First-principles data

With r2SCAN-D4/SMD//B3LYP-D4, we obtain for the aqueous cleavage of the Si-N bond of Si(OH)3-N(CH3)SiH3 (a cluster model of SiCN) by water (helped by H3PO4) (3 further explicit waters, etchant at 1 mol/L, associative path) (remark: this method missed its lab check; the change with temperature is unreliable; another of the molecules may react from a side branch more easily; ωB97M-V's Si-N barriers are far below those from measured etch rates) a decadic logarithm of the Eyring–Polanyi rate per bond in s⁻¹ at 80 °C with etchant at 1 mol dm⁻³ of 7.1 and a decadic logarithm of the Eyring–Polanyi rate per bond in s⁻¹ at 160 °C with etchant at 1 mol dm⁻³ of 6.2.

Calculations on a single Bi adatom on Ru(0001) with transition-state theory on r2SCAN+rVV10 (remark: this method missed its lab check on barriers; only a scale, as the barrier is under 3 kT) yield a jump rate per path along the easiest diffusion direction at 250 °C of 7.5e+10 s⁻¹ and a jump rate per path along the easiest diffusion direction at 400 °C of 1.4e+11 s⁻¹.

With r2SCAN + T-matrix and Boltzmann transport, we obtain for the H_As defect in zinc blende indium(III) arsenide (charge state 0, off-center H resembling a vacancy-interstitial pair, defect density 1e20 cm⁻³) (remark: this method missed its lab check; the host's gap nearly or wholly closes in this functional) a phonon thermal conductivity k_ph at room temperature for a Casimir length of 20 nm of 2.26 W/mK, a phonon thermal conductivity k_ph at room temperature for a Casimir length of 100 nm of 3.79 W/mK and a phonon thermal conductivity k_ph at room temperature for a Casimir length of 1000 nm of 6.22 W/mK.

Calculations on WSi2 (tungsten disilicide) (space group I4/mmm, tetragonal) (C11b-type structure, tensile axis [111], uniaxial stress state) with r2SCAN meta-GGA (remark: past the first instability in r2SCAN) yield an ε_trans (⊥ load, ⊥ [1-10]) at ε_axial = +12.5% of -1.2 %, an ε_trans (⊥ load, ⊥ [1-10]) at ε_axial = +15% of -1.4 %, an ε_trans (⊥ load, ⊥ [1-10]) at ε_axial = +17.5% of -1.7 %, an ε_trans (⊥ load, ⊥ [1-10]) at ε_axial = +18.1% of -1.8 %, an ε_trans (⊥ load, ⊥ [1-10]) at ε_axial = +18.8% of -1.9 % and an ε_trans (⊥ load, ⊥ [1-10]) at ε_axial = +19.4% of -2.0 %.

Calculations on interstitially incorporated H close to where the Al2O3 film meets the 4H-SiC(0001) substrate (0.4 Å into a-Al2O3 from interface 2 (C-face 4H-SiC(000-1)/Al2O3), coordinated by 1 C in charge state +1, by 1 C in charge state -1) with TASK (remark: one site in one model; one charge is only metastable; includes a wider rearrangement of the stack; the same calculation in HSE06 missed its lab check) yield an ε(+1/-1) − E_VBM, 4H-SiC of -0.16 eV.

Calculations on cyclo[CCCH2CH2CCHCH2CH] adsorbed on Ir(100) with rev-vdW-DF2 yield a net QTAIM charge on the adsorbate of -0.54 e, a ΔΦ_ads at an area of 1.19 nm² per adsorbate of -0.97 eV and a highest harmonic wavenumber of the adsorbate of 3021 cm-1.

With r2SCAN+rVV10, we obtain for the reaction Cu(SCH3)2* → Cu vacancy + Cu(SCH3)2(g) at a top Cu atom (originally bonded to 4 Cl) on CuCl2 surface with (001) orientation (1.67 nm² supercell) (remark: not checked against measurements; a lower magnetic state may exist) an E_des of the etch product of 4.07 eV.

With RPBE on rescaled r2SCAN geometries, we obtain for a free-standing 0.59 nm thick (001) film of TaAs (tantalum arsenide) (space group I4_1md, tetragonal) (4 atomic layers thick, inequivalent surfaces, Ta-terminated top covered by an ordered hydrogen overlayer at 8.4 atoms nm⁻²) (remark: this method missed its lab check on elements' work functions) a work function Φ averaged over both faces of 4.98 eV.